Calculated properties

compound, symmetry, case, functional, remark, result
zircon-type CrEuO4(110) surface, -, 5.2 Å film, PBEsol+SOC, -, γ_surf 0.57 J/m²
L12 titanium trialuminide, Pm-3m, "Zn_Al center, 1 in 24", r²SCAN, -, density of states within about 0.4 eV of the Fermi energy 0.498 states/eV per atom
MgSn5, P-62m, -, HSE12s, doubtful, density of states within about 0.4 eV of the Fermi energy 0.441 states/eV per atom
AgNiCa2C, P4/mmm, "Va_Ag× center, 30-atom cell, from the pure elements", rev-vdW-DF2, doubtful: it includes the strain energy of another functional's geometry, formation energy 0.62 eV